Computed values

| Crystal | Symmetry | Method | Remark | Magnetic moment [Bohr magnetons per atom] |
|---|---|---|---|---|
| LaBiAl2O6 | R3, no. 146 | r2SCAN | - | 0.00 |
| Bi12Hf9Te16 | P-3, no. 147 | r²SCAN+rVV10 | - | 0.00 |
| Ba3Bi2Al2O3 | R32, no. 155 | r2SCAN | - | 0.00 |
| Ba8Ta15TcO47F | P1 | r2SCAN | the magnetic order is undecided | 0.04 |
| Ba2AgReO6 | I4/m, no. 87 | r2SCAN | - | 0.00 |
| KLa3PdPtTe3 | P-3m1 | r²SCAN+rVV10 | - | 0.00 |
| Ba2MgTeO6 | P-3m1, no. 164 | r2SCAN | - | 0.00 |
| Ni2Al3Si | I4/mmm, no. 139 | r2SCAN | - | 0.00 |
| GdSn2V8SbO28 | P-1, no. 2 | r2SCAN | the magnetic order is undecided | 0.17 |
| TiGe2O6 | C2/c, no. 15 | PBEsol | - | 0.00 |
| Ta3Cr3C | Fd-3m, no. 227 | r2SCAN | - | 0.00 |
| Li3Zr16Zn29 | R32, no. 155 | r2SCAN | - | 0.37 |
| GaClF2 | P42_12, no. 90 | HSE06+D3 | - | 0.00 |
| Ba2RuO6 | Fm-3m | r2SCAN | - | 0.00 |
| Pa3Si | I4/mmm, no. 139 | r2SCAN | - | 0.00 |
| Tl | P63/mmc | r2SCAN | - | 0.00 |